Simulation summary

Compound & Theory & Result \\
\hline
asymmetric 27.8° grain boundary (2 -8 7)/(-10 4 1) (Σ13) in CsCl-type IrAl & r2SCAN & excess volume divided by interface area, δV 0.54 Å; minimum Al–Al separation 2.58 Å; shortest Al–Ir interatomic distance 2.39 Å; minimum Ir–Ir separation 2.53 Å \\
the superlattice extrinsic stacking fault on (1 1 1) with displacement vector 1/3[-1 -1 2] on each of two planes in L12 Al3Sc & r2SCAN & excess volume divided by interface area, δV -0.09 Å; minimum Al–Al separation 2.75 Å; shortest Al–Sc interatomic distance 2.86 Å; minimum Sc–Sc separation 4.07 Å \\